DFT results

Q: What does SevenNet-0 (machine-learned potential) give for HfTi2GeC4 (space group P3m1) (remark: doubtful: it relaxed to a cell whose proportions differ from the given one's by over 8%)?
A: The atomic volume is 13 Å^3/atom.

Task: estimate the GGA-PBEsol result for tetragonal CuNb4Sc (space group No. 123).
Answer: lowest zone-center optical phonon frequency (negative if imaginary) 47.92 cm^-1

Task: estimate the LDA result for tetragonal CdAs2 (space group No. 98) (+0.8% uniaxial strain along [001]).
Answer: calculated band gap 0.2 eV
In experiments on unstrained CdAs2 (I4122), the band gap is 1.0 eV (approximate value, crystalline).

Task: estimate the GGA-PBEsol result for monoclinic AlY2N (space group No. 12).
Answer: average DOS within approximately ±0.4 eV of the Fermi level 0.571 states/eV per atom and highest Gamma-point phonon wavenumber of the calculated cell 411.9 cm^-1